Simulation summary

hybrid DFT (HSE06) run on SiO₂/Si(001) (model 2), Si atom (bonded to 3 O at 1.63 to 1.66 Å and 1 Si at 2.42 Å; 0.0 Å from the defect's centre; at the interface) at a Si dangling bond (backed by two O and one Si) (charge +1; at the interface) in a stack (remark: one small model of the interface; the defect has rebonded away from its first site) finished: q_Si (IAO, ground state) = 1.48 e
hybrid DFT (HSE06) run on nitrided SiO₂/4H-SiC (polar faces), Si atom (bonded to 4 O at 1.59 to 1.65 Å; 3.4 Å from the defect's centre; 2.3 Å into the amorphous SiO2 from the interface at the C face (000-1) of 4H-SiC) at interstitial O (charge +1; spin moment 1 μB; 0.8 Å into the 4H-SiC from the interface at the C face (000-1) of 4H-SiC) in a stack (remark: one small model of the interface; a lower structure may be missing) finished: q_Si (IAO, ground state) = 1.84 e